First-principles data

r²SCAN+rVV10 run on wurtzite GaN doped with 33.3% La on the cation sites, (0001) film at +2% biaxial strain, one quasi-random Ga32La16N48 cell finished: effective coordination number of gallium = 3.9, mean bond length at Ga sites = 1.993 angstrom, effective coordination number of lanthanum = 4.1, mean bond length at La sites = 2.391 angstrom, effective coordination number of nitrogen = 3.2, mean bond length at N sites = 2.032 angstrom
r²SCAN run on Si replacing Co at the commensurate interface of B20 CoSi(001) with O-terminated α-quartz SiO2(0001), substituting for Co 1.3 Å from the interface plane, one antisite atom per 1.54 nm², matched at 8:7 surface cells, rotated by 0°, SiO2 strained by 2.9% and 1.8% (remark: not checked against measurements; an idealized interface, with no sites tried inside the SiO2; the partner has distorted; the host has moments that may be an artifact; the interface was relaxed in a higher electronic state) finished: solute binding energy relative to a substitutional site in bulk CoSi, negative if bound = -2.77 eV
r²SCAN+rVV10 run on phosphosilicate glass with one P to eight Si (modelled as Si32P4O74), reaction Si-O + HF → Si-F + H-O of one molecule with one Si-O bond, at one 1.6 Å bond picked for a low transition state, with the attacked Si bonded to 4 O, and the leaving O to 2 Si at an angle of 147° to the bond (remark: this method missed its lab check on reaction energies; the glass is a bond-switching model; the molecule splits at another bond first) finished: ΔE_rxn (vs. free molecule + empty glass, negative = favourable) = -0.02 eV
RPBE ΔSCF on r²SCAN+rVV10 geometries run on Mo(110) surface with a 1/2 ML (2×1) oxygen overlayer in threefold sites, C atom (bonded to 3 H and Si; one of 2 alike) of intact adsorbed SiMe2(NMe2)2, coverage 0.89 per nm² (remark: not checked against measurements; the hole is probably overscreened in this small cell) finished: C 1s CLS (reference: C bonded to 3 H and Si in gaseous BDMADMS, adsorbate-free surface WF added) = -0.60 eV